Calculated properties

We ran HSE06 hybrid DFT on the (100) facet of PdAu3In2 in C2/m, #12 (12.0 Å film) and found that its density of states N(E) averaged over approximately EF ± 0.2 eV is 0.245 states/eV per atom. When the (100) facet of LaCoO3 in Pnma, #62 (10.6 Å film) is calculated with HSE06 hybrid DFT (remark: doubtful), the calculated band gap Eg is 0.93 eV. Measurements on bulk LaCoO3 (perovskite, R-3c) find a band gap of 0.8 eV (approximate value).